First-principles data

crystal  symmetry  functional  formation energy from the elements [eV/atom]  measured
Sr4Mg4Co3Sn(PO4)8  P1  r²SCANh  -2.67  -
Sr-Ni-Ga compound Sr2NiGa  R3m, no. 160  r²SCAN+rVV10  -0.27  -
Y3Si4 (yttrium silicide)  Immm, no. 71  r²SCAN  -0.80  -
olivine Mg2GeO4  -  r²SCAN  -2.55  -
In3SbS2  Immm  r²SCAN  -0.43  -
Ba3Ca4Au4  Immm  r²SCAN+rVV10  -0.59  -
keutschite (Cu2AgAsS4)  -  r²SCAN  -0.24  -
NbS5 (niobium sulfide)  Cmcm, no. 63  r²SCAN+rVV10  -0.51  -
Ga3AlP4 (gallium aluminum phosphide)  P-43m, no. 215  r²SCAN+rVV10  -0.56  -
As2Te3  P21/m, no. 11  HSE06+D3  0.01  As2Te3 (monoclinic, C2/m): formation enthalpy -37.7 kJ/mol (298.15 K)
Ca3ZnV4P8O32  C2/m, no. 12  r²SCAN+U  -2.66  -
Mg-Ag-Sn compound Mg2Ag5Sn  Pbam, no. 55  r²SCAN+rVV10  -0.10  -